[r²SCAN] VPt (#123): formation energy from the elements = -0.6 eV per atom
[vdW-DF-cx] CsNO3 (R32): softest optical mode frequency at q = 0 (negative if unstable) = -74.45 cm-1
[r2SCAN+D3(BJ)] MgSc₂SnN₄ (#121): theoretical bandgap energy = 2.5 eV
[HISS] BaAuGaSn₂ (#107): mean density of states in a window of roughly ±0.2 eV centred on EF = 0.241 states/eV per atom
[r²SCAN] Sr₂TiRuO₆ (#87): formation energy from the elements = -2.8 eV per atom
[LDA] LiIrSe₂ (#164) (remark: doubtful): static dielectric constant κ = 21
[PET-OMat-S (machine-learned potential)] RbSr₂TaO₅ (#71): softest optical mode frequency at q = 0 (negative if unstable) = 67.91 cm-1, lattice thermal conductivity at 300 K, averaged over x, y and z = 3.386 W m-1 K-1, isotopically pure lattice thermal conductivity κ_pure at 300 K, averaged over x, y and z = 3.394 W m-1 K-1
[LDA] ZnAlAsS (#160): hole effective mass (harmonic mean over directions) = 0.260 m_e